Calculated properties

According to PBEsol on r²SCAN+rVV10 geometries, a freestanding anatase (I41/amd) TiO₂ (101) slab with 6 cation layers (2 × 1 lateral supercell, no passivation, Zn_Ti ×1 and V_O ×1 per 39 Å² cell, dopants in the outermost cation plane) (remark: the same calculation in r2SCAN+rVV10 missed its lab check) has a Zn dopant segregation energy from the center of the film (negative favors segregation) of -0.988 eV per Zn.